Simulation summary

Compound, Symmetry, System, Method, Remark, N(E) within ~0.2 eV of E_F [states/eV per atom]
CuIn₅(1 0 0), "I4/mcm, tetragonal", film thickness 3.5 Å, WC, doubtful, 0.390